With rev-vdW-DF2, we obtain for the (100) surface plane of CaAg<sub>2</sub>GeS<sub>4</sub> (space group I222, orthorhombic) (film thickness 13.5 Å) (remark: doubtful: it includes the strain energy of another functional's geometry) a surface formation energy of 0.4 J/m^2.
With OFR2, we obtain for Sr substituting for La (next to 4 Al and 4 Mg) in MgLa3Al2 (space group P-3m1) (1 in 18) a density of states N(E) averaged over approximately E<sub>F</sub> ± 0.4 eV of 0.763 states/eV per atom.
Calculations on the (10-10) surface plane of Cs<sub>2</sub>LiCrBr<sub>6</sub> (space group P-3m1, trigonal) (film thickness 12.9 Å) with BLYP yield a VBM depth below vacuum of 4.9 eV.
Calculations on the (010) surface plane of In<sub>2</sub>AlF<sub>6</sub> (space group C2/m, monoclinic) (film thickness 10.8 Å) with hybrid DFT (HSE06) yield a theoretical band gap E<sub>g</sub> of 0.0 eV.
With DFT (r2SCAN), we obtain for a 2D sheet of diarsenic tritelluride a VBM depth below vacuum of 5.0 eV.
With HSE12s, we obtain for CaLa5 (space group P4/mmm) a density of states N(E) averaged over approximately E<sub>F</sub> ± 0.4 eV of 1.325 states/eV per atom.
Calculations on the S<sub>Se</sub> defect (6-fold site) in As<sub>8</sub>Se<sub>3</sub> (space group R-3m, rhombohedral) (1 of 12 replaced) with r2SCAN+D3(BJ) yield a cell length a of 3.737 Å, a cell parameter along the c axis of 61.12 Å, an average distance from the impurity site to the 6 nearest atoms of 2.730 Å and a per-atom volume change ΔV/V<sub>0</sub> of -0.331 %.
Calculations on a neutral C vacancy in YFeC (space group P42/mmc) (24-atom cell, from the pure elements) with DFT (r2SCAN) yield an energy of formation of 1.4 eV.
Calculations on Ti<sub>2</sub>TaC<sub>2</sub>N (space group P-3m1, trigonal) with WC yield a density of states N(E) averaged over approximately E<sub>F</sub> ± 0.2 eV of 0.346 states/eV per atom.
With DD-r2SCANH, we obtain for the Vac<sub>O</sub><sup>×</sup> defect (site 2 of 2) in KNa<sub>2</sub>PO<sub>3</sub>S (space group Cm, monoclinic) (cell size N<sub>atoms</sub> = 32) a theoretical largest energy gap near the Fermi level of 6.010 eV and a theoretical gap between the highest occupied and lowest unoccupied levels of 6.010 eV.
Calculations on the (001) surface plane of MgTi<sub>4</sub>O<sub>8</sub> (space group F-43m, cubic) (film thickness 12.6 Å) with DFT (r2SCAN) yield a surface formation energy of 0.8 J/m^2.
With DFT (r2SCAN), we obtain for the (11-20) surface plane of Hf<sub>4</sub>AuZnN<sub>2</sub> (space group P-6m2, hexagonal) (film thickness 8.0 Å) a surface formation energy of 1.9 J/m^2.